Computed values

- Cd3Zn2S3Te2 (space group Cm): PET-OMat-S (machine-learned potential) B_0 48 GPa
- MgNiSi (space group P4/nmm): WC B_0 98 GPa